r2SCAN run on (110)-oriented Hf8Cr8Ag7NaS32 surface in Fmm2, No. 42 finished: ionisation energy = 5.58 eV
r2SCAN+rVV10 run on (0001)-oriented GdHI2 surface in P63/mmc, No. 194 finished: ionisation energy = 6.28 eV
r2SCAN run on barium lutetium copper sulfide (BaLuCuS3) in Cmcm, No. 63, (130) surface plane finished: ionisation energy = 4.00 eV
r2SCAN+U run on (011)-oriented indium orthovanadate surface in Cmcm, No. 63 finished: ionisation energy = 7.91 eV
r2SCAN+rVV10 run on (0001)-oriented hexagonal GST-124 surface in R-3m, No. 166 finished: ionisation energy = 5.05 eV
r2SCAN run on holmium rhodium oxide (Ho3RhO6) in R-3, No. 148, (21-34) surface plane (remark: 4f levels left out) finished: ionisation energy = 3.66 eV
r2SCAN+rVV10 run on Cd5TeS4 in R3m, (11-20) surface finished: ionisation energy = 5.70 eV
r2SCAN run on (100)-oriented samarium orthovanadate surface in I41/amd, No. 141 (remark: 4f levels left out) finished: ionisation energy = 7.47 eV
r2SCAN run on (10-1)-oriented calcium metavanadate surface in C2/m, No. 12 finished: ionisation energy = 6.85 eV
r2SCAN run on Mg26HgSe27 in Fm-3m, (100) surface finished: ionisation energy = 5.36 eV
r2SCAN+rVV10 run on Cu2HgIn2S5 in C2221, (100) surface finished: ionisation energy = 4.81 eV
r2SCAN run on rubidium erbium copper selenide (RbEr2Cu3Se5) in Cmcm, No. 63, (130) surface plane (remark: 4f levels left out) finished: ionisation energy = 4.30 eV
r2SCAN+U run on (100)-oriented chromic arsenate surface in I41md, No. 109 finished: ionisation energy = 7.09 eV
r2SCAN run on tin molybdenum oxide (SnMo2O8) in P2/c, No. 13, (010) surface plane finished: ionisation energy = 9.03 eV
r2SCAN+rVV10 run on LiSbTe2 in R-3m, (10-14) surface finished: ionisation energy = 4.62 eV
r2SCAN run on silver magnesium gallium sulfide (AgMg2GaS4) in I-42m, No. 121, (102) surface plane finished: ionisation energy = 5.87 eV
r2SCAN run on K3InP2 in Ibam, (010) surface finished: ionisation energy = 2.30 eV
r2SCAN run on La2TiO5 in Pnma, (210) surface finished: ionisation energy = 6.10 eV
r2SCAN run on thallium titanium oxide (Tl2Ti2O7) in Fd-3m, No. 227, (211) surface plane finished: ionisation energy = 6.60 eV
r2SCAN+rVV10 run on (001)-oriented Cu2AgPSe4 surface in I-42m, No. 121 finished: ionisation energy = 5.06 eV
r2SCAN+rVV10 run on (10-1)-oriented ordered K0.5Na1.5Ga2Te3 surface in C2/m, No. 12 finished: ionisation energy = 4.66 eV
r2SCAN+rVV10 run on lithium cadmium gallium sulfide (LiCd2GaS4) in I-42m, No. 121, (102) surface plane finished: ionisation energy = 6.19 eV
r2SCAN+D4 run on lanthanum zinc arsenide (LaZn3As3) in Pnma, No. 62, (100) surface plane finished: ionisation energy = 4.56 eV
r2SCAN run on strontium yttrium fluoride (SrYF5) in C2/c, No. 15, (010) surface plane finished: ionisation energy = 7.54 eV
r2SCAN+rVV10 run on Al2GeTe in I-42d, (110) surface finished: ionisation energy = 5.05 eV
r2SCAN+U run on (210)-oriented V3BO6 surface in Pnma, No. 62 finished: ionisation energy = 5.05 eV
r2SCAN+rVV10 run on (01-12)-oriented cadmium carbodiimide surface in R-3m, No. 166 finished: ionisation energy = 5.00 eV
r2SCAN+rVV10 run on barium indium phosphide (BaIn2P2) in P21/m, No. 11, (001) surface plane finished: ionisation energy = 3.57 eV
r2SCAN+rVV10 run on ScInSe3 in Cmc21, (010) surface finished: ionisation energy = 6.51 eV
r2SCAN run on (010)-oriented wolframite-type nickel(II) molybdate surface finished: ionisation energy = 6.40 eV
r2SCAN run on (11-20)-oriented Ga4HgAs4Se surface in R3m, No. 160 finished: ionisation energy = 5.31 eV
r2SCAN+rVV10 run on (114)-oriented ordered Mg0.75Cd0.25Te surface in P-4m2, No. 115 finished: ionisation energy = 5.93 eV